Simulation summary

* one C atom replacing Si in the vicinity of the SiO2/4H-SiC(11-20) interface, a-SiO2 side, 2.0 Å from interface 2, local coordination 1 C + 3 O: TASK (remark: one site in one model; includes a wider rearrangement of the stack; not converged with the cell's size; its depth differs with its charge; the same calculation in HSE06 missed its lab check) effective Hubbard correlation energy U of the defect at charge 0 2.60 eV, effective Hubbard correlation energy U of the defect at charge -1 -1.22 eV